crystal	case	theory	remark	initial-state In 1s binding energy relative to the average for indium in the defect-free film [eV]	defect-induced initial-state shift in the In 1s binding energy of the same atom [eV]
reduced-density amorphous InGaZnO$_4$ (ρ = 5.24 g cm⁻³)	In atom (bonded to 5 O; 3.84 Å from the defect) at an O vacancy (charge +2; the missing O was bonded to 2 Ga and 1 Zn; nearest metals Zn at 1.7 Å, Ga at 2.6 Å, Ga at 2.8 Å, Ga at 3.6 Å and Ga at 3.7 Å)	DFT-r2SCAN	not checked against measurements; a learned potential made the glass; includes a lasting rearrangement of the glass; without the cell's charged background, about 0.2 eV higher per unit of positive charge; with the core hole its sign may differ	-0.06	0.06